BaAu2ZnSn [I-4m2] / DFT-r2SCAN / density of states at the Fermi level: 0.42 per eV per atom
Sr11Bi10 [I4/mmm] / r2SCAN+rVV10 / density of states at the Fermi level: 0.23 per eV per atom
CaYRu2In4 [Amm2] / DFT-r2SCAN / density of states at the Fermi level: 0.42 per eV per atom
Mo3CrB4 [Amm2] / DFT-r2SCAN / density of states at the Fermi level: 0.47 per eV per atom